With DFT-HSE06, we obtain for Gd2Te3 [Pnma, orthorhombic] a calculated band gap of 0.54 eV.
With DFT-r2SCAN, we obtain for Mg2CoTa2O8 [C2/c, monoclinic] a calculated band gap of 1.56 eV.
Calculations on beta-PbO2 [P42/mnm] with DFT-HSE06 yield a calculated band gap of 0.00 eV. When it is measured, the optical gap is 1.7 eV (β).
Calculations on Ag2HgSiSe2S2 [Pmn21] with DFT-HSE06 yield a calculated band gap of 1.10 eV.